At the r2SCAN+rVV10 level, tetragonal (P42/nmc) Hf0.5Zr0.5O2 with Al on 6.25% of the cation sites and compensating vacancies on 1.56% of the O sites (clamped to the polar phase's (111) plane at 0% biaxial strain, in its own lowest orientation, one quasi-random Hf15Zr15Al2O63 cell) (remark: the tetragonal cell is distorted, and is tetragonal only on average) shows an average Born effective charge of Al of 3.22 e, an average Born effective charge of Hf of 5.17 e, an average Born effective charge of Zr of 5.32 e and an average Born effective charge of O of -2.60 e.
According to r2SCAN+rVV10, hexagonal wurtzite Al0.75Sc0.25N having Mg on 18.8% of its cation sites and compensating vacancies on 6.25% of its N sites (stress-free, one quasi-random Al27Sc12Mg9N45 cell) has an average Born dynamical charge of Al transverse to the c axis of 2.55 e, a Z*_33(Al), mean, with axis 3 along c of 2.66 e, an average Born dynamical charge of Mg transverse to the c axis of 1.80 e, a Z*_33(Mg), mean, with axis 3 along c of 2.08 e, an average Born dynamical charge of Sc transverse to the c axis of 2.95 e and a Z*_33(Sc), mean, with axis 3 along c of 3.47 e.
According to r2SCAN+rVV10, w-Al0.67Sc0.33N:B with B at 8.33% of cation sites ((0001) film at -3% biaxial strain, one quasi-random Al28Sc16B4N48 cell) has an average Born dynamical charge of Al transverse to the c axis of 2.63 e, a Z*_33(Al), mean, with axis 3 along c of 2.73 e, an average Born dynamical charge of Sc transverse to the c axis of 3.16 e, a Z*_33(Sc), mean, with axis 3 along c of 3.28 e, an average Born dynamical charge of B transverse to the c axis of 2.41 e and a Z*_33(B), mean, with axis 3 along c of 2.41 e.
According to r2SCAN+rVV10, w-AlN:Y with Y at 33.3% of cation sites ((0001) film at -3% biaxial strain, one quasi-random Al32Y16N48 cell) has an average Born dynamical charge of Al transverse to the c axis of 2.59 e, a Z*_33(Al), mean, with axis 3 along c of 2.71 e, an average Born dynamical charge of Y transverse to the c axis of 3.27 e, a Z*_33(Y), mean, with axis 3 along c of 3.32 e, an average Born dynamical charge of N transverse to the c axis of -2.82 e and a Z*_33(N), mean, with axis 3 along c of -2.91 e.
At the r2SCAN+rVV10 level, Hf0.5Zr0.5O2 in the tetragonal P42/nmc phase with 6.25% aluminum and 6.25% tantalum substitution on the cation sublattice (clamped to the polar phase's (001) plane at +2% biaxial strain, in its own lowest orientation, one quasi-random Hf14Zr14Al2Ta2O64 cell) (remark: the tetragonal cell is distorted, and is tetragonal only on average) shows an average Born effective charge of Al of 3.25 e, an average Born effective charge of Hf of 5.18 e, an average Born effective charge of Zr of 5.25 e, an average Born effective charge of Ta of 6.02 e and an average Born effective charge of O of -2.57 e.
According to r2SCAN+rVV10, w-AlN:In with In at 25% of cation sites (stress-free, one quasi-random Al36In12N48 cell) has an average Born dynamical charge of Al transverse to the c axis of 2.57 e, a Z*_33(Al), mean, with axis 3 along c of 2.69 e, an average Born dynamical charge of In transverse to the c axis of 2.67 e, a Z*_33(In), mean, with axis 3 along c of 2.90 e, an average Born dynamical charge of N transverse to the c axis of -2.60 e and a Z*_33(N), mean, with axis 3 along c of -2.75 e.
At the r2SCAN+rVV10 level, wurtzite AlN with Mg on 25% of the cation sites and W on 8.33% of the cation sites (stress-free, one quasi-random Al32Mg12W4N48 cell) shows an average Born dynamical charge of Al transverse to the c axis of 2.62 e, a Z*_33(Al), mean, with axis 3 along c of 2.76 e, an average Born dynamical charge of W transverse to the c axis of 3.35 e, a Z*_33(W), mean, with axis 3 along c of 4.16 e, an average Born dynamical charge of Mg transverse to the c axis of 1.88 e and a Z*_33(Mg), mean, with axis 3 along c of 2.05 e.
According to r2SCAN+rVV10, w-AlN:Lu with Lu at 33.3% of cation sites ((0001) film at -2% biaxial strain, one quasi-random Al32Lu16N48 cell) has an average Born dynamical charge of Al transverse to the c axis of 2.62 e, a Z*_33(Al), mean, with axis 3 along c of 2.73 e, an average Born dynamical charge of Lu transverse to the c axis of 2.88 e, a Z*_33(Lu), mean, with axis 3 along c of 3.05 e, an average Born dynamical charge of N transverse to the c axis of -2.71 e and a Z*_33(N), mean, with axis 3 along c of -2.84 e.
At the r2SCAN+rVV10 level, Al-Nb co-doped m-HfO2 (P21/c), 6.25 cat% Al and 6.25 cat% Nb (clamped to the polar phase's (001) plane at -2% biaxial strain, in its own lowest orientation, one quasi-random Hf28Al2Nb2O64 cell) shows an average Born effective charge of Al of 3.49 e, an average Born effective charge of Hf of 5.15 e, an average Born effective charge of Nb of 6.20 e and an average Born effective charge of O of -2.56 e.
At the r2SCAN+rVV10 level, monoclinic Hf0.5Zr0.5O2 of space group P21/c doped with Al (12.5% of cation sites) and Si (6.25% of cation sites), compensated by vacancies on 3.12% of O sites (stress-free, one quasi-random Hf13Zr13Al4Si2O62 cell) shows an average Born effective charge of Al of 3.27 e, an average Born effective charge of Hf of 5.06 e, an average Born effective charge of Zr of 5.13 e, an average Born effective charge of Si of 3.67 e and an average Born effective charge of O of -2.47 e.
According to r2SCAN+rVV10, w-AlN:Sc with Sc at 25% of cation sites ((0001) film at +1% biaxial strain, one quasi-random Al36Sc12N48 cell) has an average Born dynamical charge of Al transverse to the c axis of 2.61 e, a Z*_33(Al), mean, with axis 3 along c of 2.75 e, an average Born dynamical charge of Sc transverse to the c axis of 2.96 e, a Z*_33(Sc), mean, with axis 3 along c of 3.28 e, an average Born dynamical charge of N transverse to the c axis of -2.70 e and a Z*_33(N), mean, with axis 3 along c of -2.88 e.
At the r2SCAN+rVV10 level, w-Al0.67Sc0.33N:La with La at 2.08% of cation sites (stress-free, one quasi-random Al31Sc16LaN48 cell) shows an average Born dynamical charge of Al transverse to the c axis of 2.65 e, a Z*_33(Al), mean, with axis 3 along c of 2.76 e, an average Born dynamical charge of Sc transverse to the c axis of 3.02 e, a Z*_33(Sc), mean, with axis 3 along c of 3.28 e, an average Born dynamical charge of La transverse to the c axis of 3.83 e and a Z*_33(La), mean, with axis 3 along c of 3.58 e.
At the r2SCAN+rVV10 level, w-Al0.67Sc0.33N:La with La at 8.33% of cation sites ((0001) film at 0% biaxial strain, one quasi-random Al28Sc16La4N48 cell) shows an average Born dynamical charge of Al transverse to the c axis of 2.67 e, a Z*_33(Al), mean, with axis 3 along c of 2.74 e, an average Born dynamical charge of Sc transverse to the c axis of 3.05 e, a Z*_33(Sc), mean, with axis 3 along c of 3.33 e, an average Born dynamical charge of La transverse to the c axis of 3.83 e and a Z*_33(La), mean, with axis 3 along c of 3.77 e.
At the r2SCAN+rVV10 level, monoclinic HfO2 of space group P21/c doped with Al (6.25% of cation sites) and Sc (6.25% of cation sites), compensated by vacancies on 3.12% of O sites (stress-free, one quasi-random Hf28Al2Sc2O62 cell) shows an average Born effective charge of Al of 3.23 e, an average Born effective charge of Hf of 5.06 e, an average Born effective charge of Sc of 3.92 e and an average Born effective charge of O of -2.52 e.
According to r2SCAN+rVV10, silicon-doped wurtzite Al0.75Sc0.25N (6.25% of the cation sites) with 2.08% compensating cation vacancies (stress-free, one quasi-random Al32Sc12Si3N48 cell) has an average Born dynamical charge of Al transverse to the c axis of 2.62 e, a Z*_33(Al), mean, with axis 3 along c of 2.73 e, an average Born dynamical charge of Sc transverse to the c axis of 3.00 e, a Z*_33(Sc), mean, with axis 3 along c of 3.29 e, an average Born dynamical charge of Si transverse to the c axis of 3.20 e and a Z*_33(Si), mean, with axis 3 along c of 3.39 e.
At the r2SCAN+rVV10 level, zinc- and tantalum-codoped wurtzite AlN, with 16.7% and 8.33% of cation sites occupied, respectively (stress-free, one quasi-random Al36Zn8Ta4N48 cell) shows an average Born dynamical charge of Al transverse to the c axis of 2.62 e, a Z*_33(Al), mean, with axis 3 along c of 2.75 e, an average Born dynamical charge of Zn transverse to the c axis of 1.81 e, a Z*_33(Zn), mean, with axis 3 along c of 1.99 e, an average Born dynamical charge of Ta transverse to the c axis of 3.70 e and a Z*_33(Ta), mean, with axis 3 along c of 4.40 e.